Compound	Case	Functional	Remark	Ea for diffusion [eV]
an extra O atom in amorphous TaB2	mean over cells, without zero-point energy	r²SCAN	not checked against measurements; a saddle's energy may be too low, if the glass itself settled; a most stable site has a host atom moved to another place, and a lower one may have been missed; one hop may have a higher saddle; an unconverged hop may be higher; for H in metallic glasses such barriers are mostly above the measured ones; a learned potential made the glass	3.10
one additional O atom incorporated in an amorphous Mo36Si18N46 matrix	mean over cells, without zero-point energy	PBEsol on rescaled r2SCAN geometries	not checked against measurements; the glass itself settled at a saddle, which makes this unsure; a most stable site has a host atom moved to another place, and a lower one may have been missed; for H in metallic glasses such barriers are mostly above the measured ones; a learned potential made the glass	2.99
one additional C atom incorporated in an amorphous Ti47N33O20 matrix	in one cell, at the highest saddle of the easiest endless path, with nearby atoms N 1.38, Ti 1.97, Ti 1.98, Ti 2.02 Å away, without zero-point energy	PBEsol on rescaled r2SCAN geometries	not checked against measurements; a most stable site has a host atom moved to another place, and a lower one may have been missed; an unconverged hop may be higher; for H in metallic glasses such barriers are mostly above the measured ones; a learned potential made the glass	4.24
one additional C atom incorporated in an amorphous Ti42C17N41 matrix	in one cell, at the highest saddle of the easiest endless path, with nearby atoms N 1.37, Ti 2.12, Ti 2.16, Ti 2.68 Å away, without zero-point energy	r²SCAN	not checked against measurements; a most stable site has a host atom moved to another place, and a lower one may have been missed; one hop may have a higher saddle; an unconverged hop may be higher; exchange with the host's own atoms wasn't searched, and may be easier; for H in metallic glasses such barriers are mostly above the measured ones; a learned potential made the glass	2.71
an extra Ar atom in amorphous TiN	mean over cells, without zero-point energy	PBEsol on rescaled r2SCAN geometries	not checked against measurements; the glass itself settled at a site, which makes this unsure; a most stable site has a host atom moved to another place, and a lower one may have been missed; leaves out a cell with no converged saddle; for H in metallic glasses such barriers are mostly above the measured ones; a learned potential made the glass	5.07